Crystal; Case; Theory; Remark; Result
decomposition of SiCl₂N(C(CH₃)(NCH(CH₃)₂))(CH(CH₃)₂)* to iPr-amd* and SiCl₂* on the Ni/Si termination of NiSi(010) (b < a < c axis convention); iPr-amd: N,N'-diisopropylacetamidinate; rev-vdW-DF2; the surface itself rearranges; "transition-state N–Si bond length for the bond being broken 2.12 Å; imaginary frequency of the transition state (magnitude, rigid slab) 24 cm-1; net QTAIM charge on the adsorbate in the transition state -0.52 e; zero-point energy correction to the forward activation energy 0.03 eV"
an intermediate of the gas-phase ligand exchange RhCl3 + BBr3 → RhBrCl2 + BBr2Cl; singlet, with both the old and the new bonds; ωB97X-D3(BJ); -; "r(Rh–Br) for the extra bond linking the two reactants 2.58 Å; Mayer bond order (MBO) of the additional Rh–Br bond linking the reactants 0.50; total Hirshfeld charge of the reactant 1 fragment -0.11 e"
gaseous SiHFClI; name: chlorofluoroiodosilane; binary-encounter-Bethe (BEB) theory on G0W0 levels//ωB97X-D3(BJ); not checked against measurements; E(σ_max) for electron-impact ionization 68 eV
dissociation of adsorbed SiBrCl into SiBr* and Cl* on Si-terminated Mo₅Si₃(110); -; optB88-vdW//rev-vdW-DF2; not checked against measurements; surface reaction energy ΔE, each adsorbate in its own cell -0.32 eV